First-principles data

Q: What does optB88-vdW//rev-vdW-DF2 give for the elementary step MoO₂Cl₂* → MoOCl₂* + O* on the Si-terminated (110) surface of Mo₃Si at a preadsorbed Si coverage of 8.9 nm⁻² (in-plane cell area 1.35 nm²) (remark: the same calculation in rev-vdW-DF2 missed its lab check on clean surfaces' barriers)?
A: The ETS relative to the gas-phase reactant is -2.22 eV and the TS energy shift, covered minus clean surface, gas-referenced is 0.03 eV.

Task: estimate the DFT-PBEsol result for a zirconium adatom on palladium (111) (remark: the same calculation in r2SCAN+rVV10 missed its lab check on barriers).
Answer: hopping diffusion barrier E_hop along the lowest-barrier direction 0.139 eV

Q: What does DD-r2SCAN give for N on O's site next to a vacancy of O in monoclinic HfO2 [P21/c] (on the O site with 4 Hf neighbours at a mean 2.20 Å and the O site with 3 Hf neighbours at a mean 2.08 Å, net spin 1 μB at charge +2 and 0 μB at charge +1, in a metastable form at charge +2) (remark: one charge is never the lowest (negative U); such values missed their lab check)?
A: The luminescence band width at 0 K for capture of an electron by the defect with charge +2 is 0.53 eV.

Q: What does r2SCAN+rVV10 give for a ferroelectric Pca2_1 ZrO₂(111) film sandwiched between Ru(0001) electrodes under short-circuit conditions (6 cation planes thick, hcp Ru strained to fit the film, abrupt single-domain model, polarization counted from cubic fluorite, with 1/2 O removed and 1/2 F added for each outermost cation at its top interface, polarized away from the top interface, planes counted from the interface that the polarization points away from) (remark: not checked against measurements)?
A: The out-of-plane polar cation–anion displacement in cation layer 2 is 0.19 Å, the out-of-plane polar cation–anion displacement in cation layer 3 is 0.19 Å, the out-of-plane polar cation–anion displacement in cation layer 4 is 0.19 Å, the out-of-plane polar cation–anion displacement in cation layer 5 is 0.19 Å and the out-of-plane polar cation–anion displacement in cation layer 6 is 0.24 Å.

Task: estimate the PBEsol ΔSCF on r2SCAN geometries result for a Ti atom (bonded to 5 N at 2.05 to 2.16 Å and 1 O at 2.18 Å; bonded to the added O; 2.4 Å into the electrode from the electrode's outer plane that the polarization points towards) at O on N's site (1.2 Å into the electrode from the electrode's outer plane that the polarization points towards) in a stack of orthorhombic Hf0.5Zr0.5O2 between TiN(111) electrodes (remark: atoms' shifts narrowly missed their lab check; one small model of the interface; the stack's own moments are left out).
Answer: Ti 2p3/2 XPS peak position in binding energy (EF = 0, calibrated to one measured peak) 455.68 eV, Ti 2p core-level shift relative to the mean binding energy inside the defect-free electrode 0.12 eV, titanium 2p chemical shift excluding final-state screening, referred to the average photoemission line inside the electrode when the defect is not present 0.14 eV and total minus initial-state Ti 2p core-level shift, both measured from the mean line inside the electrode in the defect-free model -0.02 eV

Q: What does LDA on r2SCAN+rVV10 geometries give for a freestanding Hf₀.₅Zr₀.₅O₂ membrane with (112) faces and 8 cation layers, derived from the tetragonal P42/nmc polymorph (indexed with a = 3.6 Å, b = 3.6 Å, c = 5.2 Å, alternating Hf/Zr layers, coverage of 1 HCl per 37 Å² surface cell on each side) (remark: not checked against measurements; it may have no barrier to the lower form; sensitive to the arrangement of H; only metastable)?
A: The vacuum-level difference ΔE_vac between the two sides (absolute value) is 0.14 eV.

Q: What does r2SCAN with HSE06 band edges give for Co on Ti's site in anatase TiO2 [I41/amd] (remark: a further charge may be stable; this method missed its lab check)?
A: The most positive thermodynamically stable charge state is 4 e and the lowest stable net charge is -2 e.

Task: estimate the DFT-r2SCAN result for the Li–P complex (Li_Ga–P_N) in wurtzite gallium nitride [P6₃mc] (charge -2, C3v symmetry, local vibrational mode: the highest of 7, mostly of atoms other than the defect's Li) (remark: may lie within the host's longitudinal optical band).
Answer: harmonic wavenumber ν̃ 773 cm-1

Q: What does HISS give for a Se-site vacancy in zinc-blende ZnSe (total magnetic moment 0 μB for q = +2 and 1 μB for q = +1) (remark: one charge is never the lowest (negative U); one vibration describes it poorly; from an extrapolated curve; such values missed their lab check)?
A: The Huang–Rhys factor on the q = +1 potential energy surface, starting from the q = +2 structure is 64.

Task: estimate the DFT-r2SCAN result for an N atom (bonded to 5 Ti at 2.04 to 2.11 Å; 2.2 Å from the defect's centre; 4.2 Å into the electrode from the electrode's other outer plane) at a Ti vacancy (4.2 Å into the electrode from the electrode's outer plane) in a stack of TiN(001)/m-HfO₂(010)/TiN(001) stack with 3.7 extra O atoms per nm² (remark: one small model of the interface).
Answer: Bader partial charge q of nitrogen (ground state) -1.71 e

Q: What does harmonic transition-state theory on r2SCAN+rVV10//rev-vdW-DF2 give for the reaction Ru(tmm)(CO)2* → Ru(CO)2* + tmm* on Ru(0001) (tmm: trimethylenemethane) (remark: the same calculation in rev-vdW-DF2 missed its lab check on barriers; a ligand is bound by another atom than usual; the saddle has no imaginary mode on a rigid slab)?
A: The log10(k_rev/s⁻¹) at 300 °C, per site at unit coverages is 4.5.

Q: What does r2SCAN+rVV10 give for a surface Zn atom (bonded to 4 O; 1.1 Å below the adsorbate-free surface's top heavy atom; one of 3 alike) beside reacted AlCl3 (split into AlCl2 (on O and Zn) and Cl (on Zn)) on hydroxylated wurtzite ZnO(0001), with 5.6 bridging OH per nm² (coverage 0.92 per nm²) (remark: the slab has an unscreened polarization field; other products may be lower)?
A: The smallest bond length d(Zn–O) is 1.99 Å and the maximum Zn–O bond length is 2.12 Å.

Q: What does r2SCAN+rVV10 give for a single Bi atom adsorbed on clean RuAl(110) (before reaction with the surface) (remark: this method missed its lab check; the program warned about an electronic state; the slab's magnetism may be an artefact)?
A: The adatom adsorption energy vs. free atom, sign chosen so that positive means bound is 3.87 eV.

Q: What does HSE06 on r2SCAN geometries give for an In atom (bonded to 5 O at 2.07 to 2.33 Å) in amorphous 1:1:2 indium-gallium-zinc oxide (sample 7, generated by quenching, no defect introduced) (remark: such values missed their lab check, which had only other elements; a learned potential made the glass)?
A: The ¹¹⁵In NQCC (C_Q) is 156 MHz.

Q: What does PBEsol on HSE06 geometries give for In on P's site in zinc-blende InP [F-43m] (charge -1, spin 1/2, about Cs symmetry, nucleus: In with 3 P at 2.54 to 2.56 Å and 1 In at 2.79 Å, 2.79 Å from the atom with the most spin) (remark: the isotropic part lacks core polarization)?
A: The ¹¹⁵In isotropic hyperfine constant is 826 MHz and the axial hyperfine parameter b for indium-115 (with A∥ = a + 2b) is 87.9 MHz.

Task: estimate the DFT-PBEsol result for the band of the twist of NH2 bonded to two Si (mixed with the Mo-N stretch of N bonded to Mo and Si; one mode per cell) at the reacting site after the step N-H* + MoF6 → N-MoF5* + HF on β-phase Si₃N₄ (0001) surface with areal densities of 6.0 NH₂/nm² and 6.0 NH/nm² (in-plane cell area of 1.5 nm²) (remark: not checked against measurements; other bonds also changed, which the equation doesn't show; the product may have lower forms; rough, from few k-points).
Answer: infrared band strength per cell, summed over the two in-plane axes 90 km/mol